The etch step (*Si)2(*SiH)SiH + H2O(g) → (*Si)2(*SiH)Si(OH) + H2(g) (H2O replacing H) on Si(100)-(2×1), with one H on each dimer atom (1.18 nm² cell) was studied in ωB97M-V//r2SCAN+rVV10 (remark: not checked against measurements), where its reactant adsorption energy before reaction (negative means binding) equals -0.26 eV, its ΔE (separated reactants → separated products) equals -0.53 eV, its reaction energy before product desorption, relative to the separated reactants equals -0.62 eV and its E_des(product) equals 0.09 eV.

The reaction O-SiH2I* + H2O → O-SiH2(OH)* + HI (co-reactant's ligand exchange; following O-H* + SiH2I2 → O-SiH2I* + HI; the grafted Si is bonded to one O of the surface) on amorphous SiO2 surface with an OH density of 4.1 nm⁻² (1.45 nm² cell) was studied in r2SCAN+rVV10 (remark: not checked against measurements; one patch of a glass that a learned potential made), where its reactant adsorption energy (negative if bound) equals -0.55 eV, its energy of the separated products relative to the separated reactants equals -0.30 eV, its reaction energy ΔE, separated reactants → adsorbed products (before desorption) equals -0.68 eV and its energy required to desorb the gaseous product equals 0.37 eV.

The etch step (*Ge)(*GeH)(*Si)SiH + HCl(g) → (*Ge)(*GeH)(*Si)SiCl + H2(g) (HCl replacing H) on Si0.5Ge0.5(100)-(2×1), with one H on each dimer atom (at a site where one Si atom starts bonded to H at 1.49, Si at 2.36, Ge at 2.40, Ge at 2.45 Å, 1.22 nm² cell) was studied in rev-vdW-DF2//r2SCAN+rVV10 (remark: not checked against measurements; one random arrangement of the alloy), where its reactant adsorption energy before reaction (negative means binding) equals -0.16 eV, its ΔE (separated reactants → separated products) equals -0.86 eV, its reaction energy before product desorption, relative to the separated reactants equals -0.90 eV and its E_des(product) equals 0.04 eV.

The reaction SiH2Cl2(g) → SiH2Cl* + Cl* (dissociative adsorption) at two neighbouring top atoms (bare Si and bare Si) on otherwise H-saturated 4H-SiC(0001) (0.98 nm² cell) was studied in r2SCAN+rVV10 (remark: not checked against measurements; its electronic state is in doubt), where its reactant adsorption energy (negative if bound) equals -0.28 eV and its reaction energy ΔE, separated reactants → product equals -3.02 eV.